Task: estimate the GFN1-xTB (tight binding) result for Nb2S3Se in P3m1, trigonal (remark: doubtful: it relaxed to a cell whose proportions differ from the given one's by over 8%).
Answer: volume 16.5 Å³/atom

Task: estimate the EAM (force field) result for Mg3PdAu8 in P-4m2.
Answer: elastic constant C44 38.52 GPa

Q: What does DFT (PBE) give for OsFe3B4 in Pm, monoclinic (+2% equibiaxial strain in (001))?
A: The lattice constant a is 4.183 Å, the lattice constant b is 3.016 Å, the lattice constant c is 5.545 Å, the density is 9.521 g/cm³, the mean distance to the nearest neighbour is 1.992 Å and the shortest distance from Os to its first shell of neighbours is 2.213 Å.

Q: What does PBE+D3(BJ) give for Sn4S5Se3 in P3m1, trigonal?
A: The formation energy is -0.20 eV/atom.